HISS predicts that V_O near the a-Al₂O₃/a-InGaZnO₄ interface (at a depth of 0.2 Å in amorphous InGaZnO₄ from interface 1) (remark: one site in one model; shallow levels aren't counted; a lower structure may be missing) has an equilibrium charge state for EF = E_VBM of a-InGaZnO₄ of 2 e and a defect charge state with the Fermi level at the conduction band edge of amorphous InGaZnO₄ of 0.00 e.

TASK predicts that N on O's site near the interface of amorphous SiO2 on amorphous InGaZnO4 (model 2) (6.4 Å into the amorphous InGaZnO4 from interface 1) (remark: one site in one model; shallow levels aren't counted; includes a wider rearrangement of the stack) has an equilibrium charge state for EF = E_VBM of a-InGaZnO₄ of 4 e and a defect charge state with the Fermi level at the conduction band edge of amorphous InGaZnO₄ of -1 e.

r²SCAN predicts that an O vacancy with added 2 F near the interface of amorphous HfO2 on amorphous InGaZnO4 (0.0 Å into the amorphous HfO2 from interface 1) (remark: one site in one model; shallow levels aren't counted; includes a wider rearrangement of the stack) has an equilibrium charge state for EF = E_VBM of a-InGaZnO₄ of 2 e and a defect charge state with the Fermi level at the conduction band edge of amorphous InGaZnO₄ of 0.00 e.